Simulation summary

| Formula | Case | Method | Remark | Result |
|---|---|---|---|---|
| amorphous SiO2 with 4.1 OH per nm² | MoF6 adsorbed on a full inhibitor layer of acetylacetone (enol) (bound by Hacac → C5H7O2* + H*; 0.7 per nm²), 1.45 nm² cell | transition-state theory on r2SCAN+rVV10 | not checked against measurements; one patch of a glass that a learned potential made; the slab has a lower form; with estimated vibrations | Arrhenius activation energy E_a,des for desorption of the intact molecule, T = 400 °C 0.59 eV; log10 of the pre-exponential for desorption of the adsorbed molecule without reaction, in s⁻¹, at 400 °C 15.3; log10 k_des (k_des in s⁻¹) for desorption of the intact molecule at 250 °C 9.6; log10 k_des (k_des in s⁻¹) for desorption of the intact molecule at 400 °C 10.9; log10 k_des (k_des in s⁻¹) for desorption of the intact molecule at 550 °C 11.7 |
| clean Ru(0001) | 1,2,4-triazole adsorbed, A = 1.01 nm² per cell | transition-state theory on rev-vdW-DF2//r2SCAN+rVV10 | this method missed its lab check on desorption | Arrhenius activation energy E_a,des for desorption of the intact molecule, T = 250 °C 1.27 eV; log10 k_des (k_des in s⁻¹) for desorption of the intact molecule at 150 °C 3.0; log10 k_des (k_des in s⁻¹) for desorption of the intact molecule at 250 °C 6.0; log10 k_des (k_des in s⁻¹) for desorption of the intact molecule at 350 °C 7.9; log10 k_des (k_des in s⁻¹) for desorption of the intact molecule at 450 °C 9.3 |
| amorphous Ta2O5 with 4.7 OH per nm² | bis(2,4-dimethylpentadienyl)ruthenium adsorbed, 1.27 nm² cell | transition-state theory on HSE06-D3(BJ)//r2SCAN+rVV10 | not checked against measurements; one patch of a glass that a learned potential made; the slab has a lower form | Arrhenius activation energy E_a,des for desorption of the intact molecule, T = 250 °C 1.45 eV; log10 k_des (k_des in s⁻¹) for desorption of the intact molecule at 150 °C 1.1; log10 k_des (k_des in s⁻¹) for desorption of the intact molecule at 250 °C 4.4; log10 k_des (k_des in s⁻¹) for desorption of the intact molecule at 350 °C 6.6; log10 k_des (k_des in s⁻¹) for desorption of the intact molecule at 450 °C 8.2 |
| bare TiN(100) | ethanol adsorbed, 1.16 nm² cell | transition-state theory on r2SCAN+rVV10 | not checked against measurements | Arrhenius activation energy E_a,des for desorption of the intact molecule, T = 250 °C 0.79 eV; log10 of the pre-exponential for desorption of the adsorbed molecule without reaction, in s⁻¹, at 250 °C 16.7; log10 k_des (k_des in s⁻¹) for desorption of the intact molecule at 150 °C 7.2; log10 k_des (k_des in s⁻¹) for desorption of the intact molecule at 250 °C 9.0; log10 k_des (k_des in s⁻¹) for desorption of the intact molecule at 350 °C 10.2; log10 k_des (k_des in s⁻¹) for desorption of the intact molecule at 450 °C 11.1 |
| hydroxylated m-ZrO₂(-111) with 4.5 bridging OH/nm² | MoO2Cl2 adsorbed on a full inhibitor layer of (dimethylamino)trimethylsilane (bound by SiMe3(NMe2) + H* → SiC3H9* + C2H7N; 3.0 per nm²), less one molecule per cell,, A = 1.33 nm² per cell | transition-state theory on ωB97M-V//r2SCAN+rVV10 | not checked against measurements; with estimated vibrations | Arrhenius activation energy E_a,des for desorption of the intact molecule, T = 400 °C 1.87 eV; log10 k_des (k_des in s⁻¹) for desorption of the intact molecule at 250 °C 0.6; log10 k_des (k_des in s⁻¹) for desorption of the intact molecule at 400 °C 4.6; log10 k_des (k_des in s⁻¹) for desorption of the intact molecule at 550 °C 7.2 |
| amorphous Si₃N₄ film surface with NH₂ and NH site densities of 4.3 and 4.3 nm⁻², respectively | N,N-dimethylaniline adsorbed, A = 1.16 nm² per cell | transition-state theory on r2SCAN+rVV10 | not checked against measurements; one patch of a glass that a learned potential made; the reference surface relaxed to a lower form; the slab has a lower form | Arrhenius activation energy E_a,des for desorption of the intact molecule, T = 250 °C 0.68 eV; log10 of the pre-exponential for desorption of the adsorbed molecule without reaction, in s⁻¹, at 250 °C 17.5; log10 k_des (k_des in s⁻¹) for desorption of the intact molecule at 150 °C 9.3; log10 k_des (k_des in s⁻¹) for desorption of the intact molecule at 250 °C 10.9; log10 k_des (k_des in s⁻¹) for desorption of the intact molecule at 350 °C 11.9; log10 k_des (k_des in s⁻¹) for desorption of the intact molecule at 450 °C 12.7 |
| clean Mo(110) | tricarbonyl(cycloheptatriene)molybdenum adsorbed on a full inhibitor layer of butanal (bound by butanal → C4H7O* + ½ H2; 5.9 per nm²), less one molecule per cell,, A = 1.54 nm² per cell | transition-state theory on optB88-vdW//r2SCAN+rVV10 | not checked against measurements; with estimated vibrations | Arrhenius activation energy E_a,des for desorption of the intact molecule, T = 250 °C 0.68 eV; log10 k_des (k_des in s⁻¹) for desorption of the intact molecule at 150 °C 9.8; log10 k_des (k_des in s⁻¹) for desorption of the intact molecule at 250 °C 11.3; log10 k_des (k_des in s⁻¹) for desorption of the intact molecule at 350 °C 12.4 |
| bare W(110) | tricarbonyl(trimethylenemethane)ruthenium adsorbed on a full inhibitor layer of trimethoxy(propyl)silane (bound by Si(nPr)(OMe)3 → SiC5H13O2* + CH2O* + ½ H2; 2.0 per nm²), 1.48 nm² cell | transition-state theory on optB88-vdW//r2SCAN+rVV10 | not checked against measurements; with estimated vibrations | Arrhenius activation energy E_a,des for desorption of the intact molecule, T = 250 °C 0.74 eV; log10 k_des (k_des in s⁻¹) for desorption of the intact molecule at 150 °C 8.8; log10 k_des (k_des in s⁻¹) for desorption of the intact molecule at 250 °C 10.5; log10 k_des (k_des in s⁻¹) for desorption of the intact molecule at 350 °C 11.6 |
| amorphous HfO₂ with 6.7 OH/nm² | bis(cyclopentadienyl)dimethylhafnium adsorbed on a full inhibitor layer of trimethoxy(propyl)silane (bound by Si(nPr)(OMe)3 + H* → SiC5H13O2* + CH4O; 2.5 per nm²), less one molecule per cell,, A = 1.19 nm² per cell | transition-state theory on r2SCAN+rVV10 | not checked against measurements; one patch of a glass that a learned potential made; with estimated vibrations | Arrhenius activation energy E_a,des for desorption of the intact molecule, T = 250 °C 0.93 eV; log10 of the pre-exponential for desorption of the adsorbed molecule without reaction, in s⁻¹, at 250 °C 17.8; log10 k_des (k_des in s⁻¹) for desorption of the intact molecule at 150 °C 6.7; log10 k_des (k_des in s⁻¹) for desorption of the intact molecule at 250 °C 8.9; log10 k_des (k_des in s⁻¹) for desorption of the intact molecule at 350 °C 10.3 |
| amorphous Al₂O₃ with 7.2 OH/nm² | tricarbonyl(cycloheptatriene)molybdenum adsorbed on a full inhibitor layer of (dimethylamino)trimethylsilane (bound by SiMe3(NMe2) + H* → SiC3H9* + C2H7N; 2.7 per nm²), A = 1.11 nm² per cell | transition-state theory on r2SCAN+rVV10 | not checked against measurements; one patch of a glass that a learned potential made; the slab has a lower form; with estimated vibrations | Arrhenius activation energy E_a,des for desorption of the intact molecule, T = 250 °C 0.72 eV; log10 of the pre-exponential for desorption of the adsorbed molecule without reaction, in s⁻¹, at 250 °C 17.9; log10 k_des (k_des in s⁻¹) for desorption of the intact molecule at 150 °C 9.4; log10 k_des (k_des in s⁻¹) for desorption of the intact molecule at 250 °C 11.0; log10 k_des (k_des in s⁻¹) for desorption of the intact molecule at 350 °C 12.1 |
| amorphous TiO₂ with 4.1 OH/nm² | bis(ethylcyclopentadienyl)ruthenium adsorbed on a full inhibitor layer of trimethoxy(propyl)silane (bound by Si(nPr)(OMe)3 + H* → SiC5H13O2* + CH4O; 2.0 per nm²), less one molecule per cell,, A = 1.46 nm² per cell | transition-state theory on r2SCAN+rVV10 | not checked against measurements; one patch of a glass that a learned potential made; with estimated vibrations | Arrhenius activation energy E_a,des for desorption of the intact molecule, T = 250 °C 0.83 eV; log10 of the pre-exponential for desorption of the adsorbed molecule without reaction, in s⁻¹, at 250 °C 18.2; log10 k_des (k_des in s⁻¹) for desorption of the intact molecule at 150 °C 8.3; log10 k_des (k_des in s⁻¹) for desorption of the intact molecule at 250 °C 10.3; log10 k_des (k_des in s⁻¹) for desorption of the intact molecule at 350 °C 11.5 |
| clean Cu(111) | HfCl4 adsorbed on a full inhibitor layer of methanethiol (bound by MeSH → CH3S* + ½ H2; 6.1 per nm²), less one molecule per cell,, A = 1.48 nm² per cell | transition-state theory on rev-vdW-DF2//r2SCAN+rVV10 | not checked against measurements; the inhibitors move aside, over an unknown barrier; with estimated vibrations | Arrhenius activation energy E_a,des for desorption of the intact molecule, T = 250 °C 1.47 eV; log10 k_des (k_des in s⁻¹) for desorption of the intact molecule at 150 °C -0.7; log10 k_des (k_des in s⁻¹) for desorption of the intact molecule at 250 °C 2.7; log10 k_des (k_des in s⁻¹) for desorption of the intact molecule at 350 °C 4.9 |
| amorphous WO₃ with 4.1 OH/nm² (model of the native oxide on W) | (cyclopentadienyl)trimethoxohafnium adsorbed, A = 1.46 nm² per cell | transition-state theory on rev-vdW-DF2//r2SCAN+rVV10 | not checked against measurements; a structure isn't fully relaxed; one patch of a glass that a learned potential made; the adsorbed molecule has a nearly broken bond | Arrhenius activation energy E_a,des for desorption of the intact molecule, T = 250 °C 1.50 eV; log10 k_des (k_des in s⁻¹) for desorption of the intact molecule at 150 °C 4.9; log10 k_des (k_des in s⁻¹) for desorption of the intact molecule at 250 °C 8.4; log10 k_des (k_des in s⁻¹) for desorption of the intact molecule at 350 °C 10.7; log10 k_des (k_des in s⁻¹) for desorption of the intact molecule at 450 °C 12.3 |